{"formula": "clean (0001) face of Al2O3 in the alpha phase", "case": "surface Al atom (bonded to 3 O, and to O of the adsorbate; 0.4 Å above the adsorbate-free surface's top heavy atom) beside reacted CF3COOH (split into C2F3O2 (on Al) and H (on O)), adsorbate coverage of 0.73 per nm²", "xc": "r²SCAN on r²SCAN+rVV10 geometries", "remark": "other products may be lower", "ground-state Bader charge of Al [e]": 2.49, "final-state Bader charge of Al, including the core-hole charge [e]": 2.98}